Crystal; Symmetry; System; experiment; Functional; Remark; WF [eV]
WMoSi4; Cmmm; (100) surface, 11.4 Å slab; -; optB88-vdW; -; 4.5
Mg2LaNi; Cmcm; (001) surface, 8.2 Å slab; -; DFT-r2SCAN; -; 3.2
SrMgScCd; P4mm; (110) surface, 7.8 Å slab; -; DFT-PBE; -; 3.0
Ag; R-3m; (0001) surface, 21.8 Å film; Ag (Fm-3m): work function 4.52 eV; DFT-PBE; -; 4.4
RuPdZnPb; P4mm; (110) surface, 11.4 Å slab; -; r2SCAN+SOC; -; 4.4
R8 tin; R-3; (11-20) surface, 18.3-Å-thick slab passivated with hydrogen; -; RPBE+D3; doubtful; 4.1
NiCr2Te4; C2/m; (001) surface, 17.9 Å slab; -; WC; -; 4.6
AgAl; R-3m; (11-20) surface, 7.3 Å film; -; DFT-PBE; -; 4.4
HfTiSi4; Amm2; (010) surface, 5.4 Å slab; -; DFT-PBE; -; 4.5
3R-niobium disulfide; -; 2D sheet, 2-layer-thick film; -; DFT (LDA); -; 6.3
PtNi2; P-3m1; (10-11) surface, 4.3 Å film; -; DFT-PBEsol; -; 5.3
Fe4B3; C2/c; (001) surface, 11.2 Å slab; -; DFT-PBE; -; 4.5
cobalt(II) selenide; P6_3/mmc; (11-20) surface, 5.3 Å slab; -; DFT-r2SCAN; -; 5.0
nickel diphosphide; -; (001)-oriented slab, about 14 Å thick, with sulfur in place of the outermost phosphorus; -; DFT-PBEsol; -; 5.1
Ca2Sn; Pnma; (001) surface, 9.6 Å film; -; PBE+D3(BJ); -; 3.1
GST124; -; Si dopant on a Sb site (site 2 of 2) in a sheet, with 25% silicon; -; DFT-PBE; doubtful; 4.6
FeB-type titanium monosilicide; -; (001) surface, 4.9 Å slab; -; DFT (LDA); -; 4.6
TaAsP; P2/m; (001) surface, 20.0 Å slab; -; DFT-PBE; -; 3.8
TaMn2Al; Fm-3m; (110) surface, 6.3 Å film; -; DFT (LDA); -; 5.0
MoGeSi; I4mm; (110) surface, 11.5 Å slab; -; DFT-r2SCAN; -; 4.2
molybdenum tetraboride; Immm; (110) surface, 7.6 Å slab; -; DFT-r2SCAN; -; 5.1
NbWTe4; Cm; 2D sheet, 3-layer-thick film; -; DFT (LDA); -; 5.2
GeBi2Te4; R3m; sheet, 2 layers; -; rev-vdW-DF2; doubtful; 4.5
palladium; -; (110)-oriented slab, about 8 Å thick, with platinum in place of the outermost palladium; -; optB88-vdW; -; 5.6